{"formula": "TaTi2Si6", "sg": "C222, no. 21", "xc": "PET-OMAD-S (machine-learned potential)", "compression modulus [GPa]": 151}
{"formula": "GaAl2In3Sb6", "sg": "P31m, no. 157", "xc": "DFT (PBEsol)", "lowest zone-center optical phonon frequency (negative if imaginary) [cm⁻¹]": 33.22}
{"formula": "AlPd3", "sg": "P4/mbm, no. 127", "xc": "r2SCAN meta-GGA", "mean atomic volume [A^3/atom]": 14.6}
{"formula": "Pd3Au", "sg": "I4/mmm, no. 139", "case": "in the unit cell of AuCu3", "xc": "DFT (PBEsol)", "(ρλ)_ab [10⁻¹⁶ Ω m²]": 6.123, "(ρλ)_c [10⁻¹⁶ Ω m²]": 6.839}